Li₄O₄C (space group Cm) | DFT (r2SCAN) | m*_DOS (electrons): 1.1 m0 | 300 K effective density of conduction-band states N_C: 2.8e+19 cm⁻³ | E_CB2 − E_CB1: 0.52 eV | hole eff. mass: 2.9 m0 | density of states effective mass of holes: 14 m0 | N_v at 300 K: 1.3e+21 cm⁻³
NaCu2(SeO4)2(OH)2 (space group C2/m) | hybrid DFT (HSE06) | computed minimum direct band gap: 2.17 eV